Simulation summary

formula; space group; theory; result
TlSr2YCu2O7; #25; r2SCAN; "electron density-of-states effective mass 2.6 m₀; CB effective density of states at 300 K 1e+20 cm^-3; splitting between the lowest CB and the next like-spin CB 0.00 eV; effective mass (holes) 0.58 m₀; density-of-states mass md* for holes 3.1 m₀; effective density of states at the valence band edge at 300 K 1.4e+20 cm^-3"
LaAlO3; #2; r2SCAN; "electron density-of-states effective mass 0.58 m₀; CB effective density of states at 300 K 1.1e+19 cm^-3; energy separation between the two lowest conduction bands 0.66 eV; effective mass (holes) 7.9 m₀; density-of-states mass md* for holes 9.8 m₀; effective density of states at the valence band edge at 300 K 7.7e+20 cm^-3"
SrCaZn2As3; C2/m; r2SCAN; "electron density-of-states effective mass 0.63 m₀; CB effective density of states at 300 K 1.2e+19 cm^-3; energy separation between the two lowest conduction bands 0.11 eV; effective mass (holes) 0.43 m₀; density-of-states mass md* for holes 1.1 m₀; effective density of states at the valence band edge at 300 K 2.8e+19 cm^-3"
Rb2PbI2Br2; #139; r2SCAN+rVV10; "electron density-of-states effective mass 0.75 m₀; CB effective density of states at 300 K 1.6e+19 cm^-3; energy separation between the two lowest conduction bands 0.00 eV; effective mass (holes) 0.35 m₀; density-of-states mass md* for holes 1.0 m₀; effective density of states at the valence band edge at 300 K 2.5e+19 cm^-3"